Calculated properties

TiV2Tc2Co in P-3m1, No. 164
functional: r2SCAN
rigidity modulus: 110 GPa
modulus of elasticity in tension: 284 GPa

TiCoGa4Ge in P4/mmm
functional: r2SCAN
rigidity modulus: 35 GPa
modulus of elasticity in tension: 96 GPa

Fe2ZrGa in Fm-3m, No. 225
functional: r2SCAN
rigidity modulus: 35 GPa
modulus of elasticity in tension: 96 GPa

Ni3SnGe in R-3m
functional: r2SCAN
rigidity modulus: 60 GPa
modulus of elasticity in tension: 157 GPa